DFT-r2SCAN gives an In atom (with a share of the trapped electrons; neighbours O at 2.16, 2.17 and 2.18 Å; nearest metal Zn at 3.11 Å; 2.23 Å from the defect) at an O vacancy holding one H (charge -1; as H on metal; the missing O was bonded to 2 In and 1 Ga; nearest metals Ga at 1.8 Å, In at 2.2 Å, In at 2.4 Å, Ga at 3.4 Å and Zn at 3.5 Å) in amorphous multicomponent oxide with In, Ga and Zn cations in a mole ratio of 3:1:2 (remark: such values missed their lab check, which had only other elements; a learned potential made the glass; it may ionize in a larger cell; metals trap two of the electrons, and in HSE06 such forms are almost never as stable as charge +1) a ¹¹⁵In NQCC (C_Q) of -197 MHz and an electric field gradient asymmetry parameter of 0.51.